r2SCAN ΔSCF on r2SCAN+rVV10 geometries gives a C atom (in C9H17N2Zr; bonded to 3 H and N; one of 4 alike) of the adsorbed product of the step ZrCp(NMe2)3 → Zr(C5H5)(NMe2)2* + NMe2* on clean (100)-oriented TiN surface (adsorption density 0.86 nm⁻²) (remark: not checked against measurements; the program warned about the relaxation's electronic state; the product may have lower forms) an initial-state part of the C 1s shift (relative to C bonded to 3 H and N in gaseous ZrCp(NMe2)3, after adding the adsorbate-free surface's work function) of 0.35 eV.

rev-vdW-DF2 gives acac loss from adsorbed Zn(C2H5)(acac), giving Zn(C2H5)* + acac*, on Co(0001) (acac: acetylacetonate) (remark: this method missed its lab check; the path may not begin at the reactant's pose; no saddle, as the path falls straight to the products; the top lies below the separated reactants or products) a maximum energy along the proposed reaction path, relative to the gas-phase reactant of -1.77 eV.

r2SCAN predicts that a Ga atom (bonded to 4 O; 3.88 Å from the defect) at an O vacancy holding one H (charge -1; as H on metal; the missing O was bonded to 4 Zn; nearest metals Zn at 1.6 Å, Zn at 1.7 Å, Zn at 1.7 Å, Zn at 2.2 Å and Zn at 3.5 Å) in non-crystalline Ga-Zn oxide of metal composition Ga:Zn = 1:5 (remark: such values missed their lab check; a learned potential made the glass; metals trap two of the electrons, and in HSE06 such forms are almost never as stable as charge +1) has a C_Q (e²qQ/h) of ⁷¹Ga of 28.6 MHz and a quadrupolar asymmetry of 0.68.

rev-vdW-DF2 predicts that the reaction Cu(P(CH3)3)(acac)* + H* → Cu(P(CH3)3)* + Hacac* on Al/Cu-terminated η2-CuAl(001) (axes b < c < a) (Hacac: acetylacetone (enol), acac: acetylacetonate) (remark: this method puts whole depositions too far uphill) has an energy of reaction with all species adsorbed separately of -0.44 eV.

r2SCAN-D4/SMD//B3LYP-D4 predicts that the reaction Si(OH)3-SiH(SiH3)2 + HF2⁻ (Si-Si cleavage, aqueous, Si cluster model) (3 additional explicit water molecules, 1 M etchant, associative mechanism) (remark: this method missed its lab check) has a ΔG of the product complex vs. separated reactants (25 °C) of -101.9 kJ mol⁻¹.

PBEsol gives wurtzite Al0.75Sc0.25N doped with Hf (6.25% of cation sites), charge-compensated by cation vacancies (2.08% of cation sites) ((0001) film under -1% biaxial strain, one quasirandom Al32Sc12Hf3N48 supercell, lowest of the unconstrained polarization-reversal paths found, 48 f.u. reversed) (remark: not checked against measurements) a polarization reversal barrier of 60.9 meV per formula unit.

DD-PBE0 on HSE06 geometries gives Ta(Al) in 2H-AlN (charge -1, spin 3/2, about Cs symmetry, nucleus: Al with 4 N at 1.82 to 1.90 Å, 3.21 Å from the atom with the most spin, mean of 2 alike) (remark: sensitive to the k-mesh; the isotropic part lacks core polarization) an isotropic component of the aluminum-27 hyperfine interaction of 20.4 MHz and a ²⁷Al anisotropic hyperfine constant b (A∥ = a + 2b) of 1.00 MHz.

LAK with a full core hole on r2SCAN geometries gives an O atom (neighbours Ga at 1.86 Å (which has 4 O), Ga at 1.87 Å (4 O), Zn at 1.97 Å (4 O); 2.23 Å from the defect) at an O vacancy (charge +2; the missing O was bonded to 2 Ga and 1 Zn; nearest metals Ga at 2.0 Å, Zn at 2.4 Å, Ga at 2.9 Å, Ga at 3.0 Å and Ga at 3.1 Å) in non-crystalline Ga-Zn oxide of metal composition Ga:Zn = 5:1 (remark: such values missed their lab check; a learned potential made the glass; includes a lasting rearrangement of the glass) an O K-edge absorption onset shift relative to the same atom without the defect of 0.20 eV and a defect-induced shift of the same atom's O K-edge absorption centroid of -0.07 eV.

harmonic transition-state theory on RPBE//rev-vdW-DF2 gives the reaction Ru(C6H6)(chd)* → Ru(chd)* + C6H6* on Al-terminated RuAl(100) precovered with 22.3 Ru per nm² (1.61 nm² cell, chd: 1,3-cyclohexadiene) (remark: the surface itself rearranges; an adsorbate's ring lies on the surface, and has nearly left its metal; it may split as it lands; the saddle has no imaginary mode on a rigid slab; the program warned about an electronic state; the search may have missed a lower arrangement of the layer; an earlier saddle may be higher; may be too fast, as any rise to the separated fragments isn't counted) a log10 of the rate constant of the forward reaction in s⁻¹ at 200 °C of 11.3, a log10 of the rate constant of the forward reaction in s⁻¹ at 300 °C of 11.5 and a log10 of the rate constant of the forward reaction in s⁻¹ at 400 °C of 11.7.

LAK on r2SCAN geometries predicts that an O atom (bonded to 2 In and 1 Ga at 1.80 to 2.16 Å) in amorphous In-Ga oxide (In:Ga = 1:2) (defect-free, quenched sample 4) (remark: such values missed their lab check; a learned potential made the glass) has a C_Q(¹⁷O) of 4.00 MHz.

HSE06 gives a Zn atom (bonded to 3 O at 1.90 to 2.11 Å and 1 N at 1.96 Å; bonded to the added N; 1.3 Å into the amorphous InGaZnO4 from the interface) at an O vacancy with added N (charge +1; 2.2 Å into the amorphous InGaZnO4 from the interface) in a stack of amorphous SiO2 on amorphous InGaZnO4 (model 2) (remark: one small model of the interface; includes a wider rearrangement of the stack; atoms move off their sites) a q_Zn (IAO, ground state) of 1.53 e.

HSE06 on r2SCAN+rVV10 geometries gives a Pca2_1 ZrO2 (011) slab in vacuum (8 cation layers) (polarization along c, 2 OH⁻ adsorbed on the positive surface and 2 H⁺ on the negative surface per 38 Å² cell) (remark: not checked against measurements; the bare film is only metastable; it may have no barrier to the lower form; sensitive to the arrangement of H; only metastable) an ionization potential change ΔI compared with the bare slab (bulk valence band top to vacuum level, both faces averaged) of -0.71 eV.

binary-encounter-Bethe (BEB) theory on G0W0 levels//ωB97X-D3(BJ) gives gaseous CoH2F (name: fluorodihydridocobalt) (remark: not checked against measurements; a ground state's spin is unsure; a species has a lower, rearranged form) a total ionization cross section at an incident electron energy of 12 eV of 0.128 Å², a total ionization cross section at an incident electron energy of 15 eV of 0.651 Å², a total ionization cross section at an incident electron energy of 20 eV of 1.88 Å², a total ionization cross section at an incident electron energy of 30 eV of 3.60 Å², a total ionization cross section at an incident electron energy of 50 eV of 5.24 Å² and a total ionization cross section at an incident electron energy of 70 eV of 5.87 Å².

BEEF-vdW + harmonic transition-state theory on rescaled rev-vdW-DF2 geometries and vibrations predicts that outward O diffusion at Ti(0001) (1.9 O atoms/nm², from the lowest-energy site at a depth of 2.15–4.3 Å to the lowest-energy site within 2.15 Å below the surface) (remark: the same calculation in rev-vdW-DF2 missed its lab check; magnetic, but relaxed without spin; a lower route may have been missed) has a log₁₀ rate constant (s⁻¹) at 200 °C of -9.0, a log₁₀ rate constant (s⁻¹) at 300 °C of -5.2 and a log₁₀ rate constant (s⁻¹) at 400 °C of -2.5.

RPBE at r2SCAN's lattice gives the Si(Y)–Al(Y) center in cubic Y2O3 (C1 geometry, q = +1) an interatomic distance d_Si–O from the defect Si, averaged over 4 adjacent O atoms of 1.694 Å and an interatomic distance d_Al–O from the defect Al, averaged over 2 adjacent O atoms of 1.861 Å.

r2SCAN+rVV10 gives (Zn, H) co-doped anatase TiO2 (1 Zn_Ti + 2 H_i in 16 f.u.) (relaxed to zero stress, lowest-energy configuration sampled, SG P1, axes as in ideal anatase, a ≤ b) (remark: this method missed its lab check) a soft-mode frequency (E ∥ a) of 246 cm⁻¹, a soft-mode frequency along the b axis of 246 cm⁻¹, a soft-mode frequency along the c axis of 333 cm⁻¹, a relative contribution of the soft mode to the lattice dielectric constant along a of 0.18, a relative weight of the soft mode in the phonon part of the permittivity (E ∥ b) of 0.20 and a ratio of the soft-mode dielectric strength to the ionic permittivity along c of 0.51.

r2SCAN ΔSCF on r2SCAN+rVV10 geometries gives a Ti atom (in C6H15O3Ti; bonded to 3 O, and to 2 O of the surface) of the adsorbed product of the step O-Ti(OiPr)3* + H2O → O-Ti(OH)(OiPr)2* + iPrOH (earlier: Ti(OiPr)4 binds at O-H and loses OiPr as iPrOH) on hydroxyl-covered monoclinic HfO2(-111) with OH densities of 2.3 nm⁻² (terminal) and 2.3 nm⁻² (bridging) (adsorption density 0.76 nm⁻²) (remark: its lab check passed, but had no case like this; its calibration, in a metal, may not carry over; the product may have lower forms; less sure for a transition metal in a compound) a Ti 2p3/2 binding energy (referenced to the vacuum level of the adsorbate-free surface, calibrated to one measured line) of 462.51 eV.

r2SCAN+rVV10 predicts that Ca+Sn co-substituted rocksalt AlN (cation-site fractions: 25% Ca, 25% Sn) (unstressed, disorder represented by a single Al24Ca12Sn12N48 quasirandom cell) has an effective CN of N of 4.6 and an average first-shell bond length of N of 2.116 Å.

r2SCAN predicts that an In atom (bonded to 5 O; 3.60 Å from the defect) at an O vacancy holding one H (charge -1; as H on metal; the missing O was bonded to 2 Ga and 1 Zn; nearest metals Ga at 1.4 Å, Ga at 2.1 Å, Zn at 2.6 Å, Ga at 2.9 Å and Ga at 3.1 Å) in non-crystalline In–Ga–Zn oxide with [In]:[Ga]:[Zn] = 1:2:1 (remark: not checked against measurements; a learned potential made the glass; it may ionize in a larger cell; metals trap two of the electrons, and in HSE06 such forms are almost never as stable as charge +1; without the cell's charged background, about 0.2 eV higher per unit of positive charge; with the core hole its sign may differ) has an initial-state ΔBE(In 1s) vs. the In mean in the defect-free film of -0.42 eV and an initial-state In 1s core-level shift (CLS) from the same atom's binding energy in the pristine structure of -0.01 eV.

optB86b-vdW on r2SCAN geometries gives Sc on W's site in WN (space group Pm-3m) (remark: not checked against measurements) a dissolution energy of Sc with elemental bulk Sc and W as reference states of -0.74 eV.

HSE06-D3(BJ)//r2SCAN+rVV10 predicts that the reaction Hf(OiPr)* + 3 F* → Hf vacancy + HfF3(OiPr)(g) at a top Hf atom (originally bonded to 6 F; already out on the surface, 6.3 Å from its lattice site) on fluorine-terminated m-HfO2(-111) with a F surface density of 18.3 nm⁻² (after surface restructuring, in a cell of 1.31 nm²) (remark: not checked against measurements; a state may be metastable; the surface has many rebuilt forms, and lower ones may exist; the surface is metastable, as it has a lower form) has an energy required for desorption of the etch product of 2.57 eV.

PBEsol ΔSCF on r2SCAN+rVV10 geometries predicts that an N atom (in C9H24N3O3Zr; bonded to 2 C and Zr; one of 3 alike) of the adsorbed product of the step O-Zr(NEtMe)3* + O3 → O-Zr(NEtMe)2(NMeCHMe-OOOH)* (earlier: Zr(NEtMe)4 binds at O-H and loses NEtMe as HNEtMe) on hydroxylated α-cristobalite SiO2(101) (single silanols, 4.9 OH/nm²) (adsorption density 0.61 nm⁻²) (remark: not checked against measurements; the product may have lower forms) has a N 1s binding energy minus that of N bonded to 2 C and Zr in gas-phase Zr(NEtMe)4 of 0.16 eV.

ωB97M-V/SMD//B3LYP-D4 gives Si–N bond cleavage by aqueous H2F3⁻ in the silicon nitride cluster model Si(NH2)F2-NHSiH3 (3 additional explicit water molecules, 1 M etchant, associative mechanism) (remark: this method missed its lab check) a complexation free energy at 25 °C (reactant complex minus separated reactants) of 26.8 kJ mol⁻¹, a ΔG at 25 °C from the separated reactants to the first transition state (Si–F bond formation with hydrogen transfer) of 34.2 kJ mol⁻¹, a free-energy difference at 25 °C (first intermediate, an adduct, minus separated reactants) of -2.0 kJ mol⁻¹, a ΔG(TS2, 3 H transfers) vs. separated reactants at 25 °C of 12.6 kJ mol⁻¹, a ΔG(IM2) relative to isolated reactants (adduct, T = 25 °C) of -47.4 kJ mol⁻¹ and a free-energy change at 25 °C on going from the isolated reactants to the third transition state (formation of the Si-O bond) of -18.9 kJ mol⁻¹.

BEEF-vdW on rev-vdW-DF2 geometries gives an ordered monolayer of the amine C4H11N (R-NH2 → RNH2*, R = butyl) on bare Pd(111) surface (remark: this kind of calculation missed its lab check; r2SCAN+rVV10's magnetism here may be an artefact) a surface coverage that minimizes the energy per molecule (out of 3.81, 4.36 and 5.09) of 3.81 molecules/nm².